Simulation summary

Ge(100)-(2×1) with every dimer capped by one OH and one H, the OH groups aligned on one side of the row, Cl atom (in ClMoO2; bonded to Mo) of the adsorbed product of the step O-H* + MoO2Cl2 → O-MoO2Cl* + HCl, at a coverage of 0.78/nm²; r2SCAN+rVV10 (remark: the product may have lower forms); bond length d(Cl-Mo) 2.30 Å; vertical distance above the highest heavy atom of the adsorbate-free surface 2.6 Å